Calculated properties

tetragonal Sc4ZrNi (No. 123) / r2SCAN / shear modulus μ 30.6 GPa / modulus of elasticity 79.9 GPa / Poisson's ratio σ 0.31 / mass density 4.20 g/cm^3 / bulk modulus 68.2 GPa / universal anisotropy index A^U 1.2
La2Ni2Ag (Cmmm) / r2SCAN / shear modulus μ 17.8 GPa / modulus of elasticity 48.8 GPa / Poisson's ratio σ 0.37 / mass density 7.61 g/cm^3 / bulk modulus 64.4 GPa / universal anisotropy index A^U 0.14
C4HBr2NO2 (P21/c) / r2SCAN+rVV10 / shear modulus μ 6.8 GPa / modulus of elasticity 17.9 GPa / Poisson's ratio σ 0.32 / mass density 2.82 g/cm^3 / bulk modulus 14.1 GPa / universal anisotropy index A^U 9.5
triclinic Mg2InMoO6 (No. 1) / r2SCAN+U / shear modulus μ 77.8 GPa / modulus of elasticity 201 GPa / Poisson's ratio σ 0.29 / mass density 5.31 g/cm^3 / bulk modulus 162 GPa / universal anisotropy index A^U 0.12